r2SCAN+rVV10 predicts that bis(tert-butylimido)bis(dimethylamido)molybdenum adsorbed on a full inhibitor layer of butanethiol (bound by BuSH → C4H9* + S* + ½ H2; 2.7 per nm²) on bare W(110) (1.48 nm² cell) (remark: not checked against measurements; the inhibitors move aside, over an unknown barrier) has an energy change on adsorption of the intact molecule (negative if bound) of -0.89 eV.
ωB97M-V//r2SCAN+rVV10 predicts that the reaction Hf(NMe3)* + NMe3(g) → Hf(NMe3)2* at a top Hf atom (originally bonded to 4 O and 3 Cl) on Cl-terminated (-111) surface of monoclinic HfO2 with 9.2 Cl atoms per nm² (simulation cell with a 1.31 nm² cross-section parallel to the surface) (remark: not checked against measurements; a state may be metastable; includes the strain of a crowded layer; may include a rearrangement of the surface) has a ΔE_uptake of the ligand of -0.73 eV.
DFT (PBEsol) predicts that grain boundary diffusion of Se along the Σ5 (310)[001] symmetric tilt grain boundary in fcc Ag (remark: the same calculation in r2SCAN missed its lab check; may depend on the cell's width) has an Em^[001] (Se interstitial/interstitialcy) of 0.38 eV.
PBEsol (partly with r2SCAN force constants) + T-matrix and Boltzmann transport predicts that N replacing As in zinc blende aluminium arsenide (zero net charge) (remark: the same calculation in r2SCAN missed its lab check) has a concentration of defects at which the phonon thermal conductivity at room temperature falls by 10% of 8.7e+18 per cm³ and a concentration of defects at which the phonon thermal conductivity at room temperature falls by 50% of 1.4e+20 per cm³.